We ran CHGNet 0.3.0 (machine-learned potential) on Na2GeN2 [#139] and found that its lowest q = 0 optical phonon frequency ν_opt (minus sign if imaginary) is -179.1 cm⁻¹. When ScZrGe4 [#216] is calculated with MACE-MPA-0 (machine-learned potential), the lowest q = 0 optical phonon frequency ν_opt (minus sign if imaginary) is 15.79 cm⁻¹. When Eu2Co4AsP3 [#38] is calculated with r2SCAN (remark: doubtful: it relaxed to a cell whose proportions differ from the given one's by over 8%), the lowest q = 0 optical phonon frequency ν_opt (minus sign if imaginary) is 93.45 cm⁻¹. We ran PET-OMat-S (machine-learned potential) on SnSi4C5 [#44] and found that its lowest q = 0 optical phonon frequency ν_opt (minus sign if imaginary) is 151.9 cm⁻¹, its Tr(κL)/3 at room temperature is 108.6 W/(m K) and its orientation-averaged phonon thermal conductivity at room temperature for isotopically pure material is 129.0 W/(m K). We ran GAM on CrSi2 [#70] (ε_biax = +3% in the (001) plane) and found that its lowest q = 0 optical phonon frequency ν_opt (minus sign if imaginary) is 197.8 cm⁻¹. When Cd3HgTe4 [#215] is calculated with PET-MAD-S 1.6 (machine-learned potential), the lowest q = 0 optical phonon frequency ν_opt (minus sign if imaginary) is 15.00 cm⁻¹, the Tr(κL)/3 at room temperature is 1.738 W/(m K) and the orientation-averaged phonon thermal conductivity at room temperature for isotopically pure material is 1.746 W/(m K). When Li2NaTaS4 [#111] (ε_biax = +4.5% in the (001) plane) is calculated with PBEsol, the lowest q = 0 optical phonon frequency ν_opt (minus sign if imaginary) is 63.74 cm⁻¹, the one-third of the trace of the high-frequency dielectric tensor is 2.612, the zero-frequency electronic refractive index (directional average) is 1.616 and the optical birefringence (extraordinary minus ordinary) is -0.081. When MgAg2Al2 [#12] (ε_biax = +2.4% in the (001) plane) is calculated with HSE06, the lowest q = 0 optical phonon frequency ν_opt (minus sign if imaginary) is 66.10 cm⁻¹. When Cs6B2AsP3 [P1] is calculated with PBEsol, the lowest q = 0 optical phonon frequency ν_opt (minus sign if imaginary) is 34.60 cm⁻¹, the one-third of the trace of the high-frequency dielectric tensor is 4.877 and the zero-frequency electronic refractive index (directional average) is 2.208. When Sc2Se2O6ClF [Pm] is calculated with r2SCAN, the lowest q = 0 optical phonon frequency ν_opt (minus sign if imaginary) is 57.98 cm⁻¹, the one-third of the trace of the high-frequency dielectric tensor is 3.201 and the zero-frequency electronic refractive index (directional average) is 1.789. We ran PET-MAD-S 1.6 (machine-learned potential) on chalcopyrite CuGaS2 (ε_biax = -0.75% in the (001) plane) and found that its lowest q = 0 optical phonon frequency ν_opt (minus sign if imaginary) is 73.41 cm⁻¹. We ran SevenNet-l3i5 (machine-learned potential) on ZrTiNb2N4 [#47] and found that its lowest q = 0 optical phonon frequency ν_opt (minus sign if imaginary) is 72.77 cm⁻¹.